DFT results

r2SCAN+U run on Cs13Fe4O17 (I4) finished: net magnetization = 0.3 μ_B/atom
r2SCAN+rVV10 run on CsIF (R-3m) finished: net magnetization = 0.0 μ_B/atom
r²SCAN run on cubic V3Si finished: net magnetization = 0.2 μ_B/atom
r²SCAN run on Ba8YNi (P-3m1) finished: net magnetization = 0.0 μ_B/atom
r²SCAN run on Ti2CoNi (Fm-3m) finished: net magnetization = 0.1 μ_B/atom
PBE run on Tm4Rh7Sn6 (Im-3m) (remark: 4f moments left out) finished: net magnetization = 0.0 μ_B/atom
PBE run on LiMoF4 (P2/c) finished: net magnetization = 0.0 μ_B/atom
r²SCAN run on MnO(OH) (Pc) finished: net magnetization = 0.0 μ_B/atom